Simulation summary

low-density a-InGaZnO<sub>4</sub> model with ρ = 5.24 g·cm⁻³, O vacancy (charge +1; the missing O was bonded to 2 In and 1 Ga; nearest metals In at 2.4 Å, In at 2.5 Å, Ga at 3.1 Å, Ga at 3.1 Å and In at 3.5 Å) / HSE06 on r2SCAN geometries (remark: not checked against measurements; a learned potential made the glass; this form is never the stable one in HSE06) / overall ESR hyperfine broadening from In, Ga and H nuclei (standard deviation σ) 81.9 mT / RMS field spread σ<sub>B</sub> of the whole In, Ga and H EPR hyperfine pattern about its center of gravity (largest single-nucleus contribution excluded) 18.1 mT / spin-density participation ratio normalised to a cell of about 170 atoms 0.031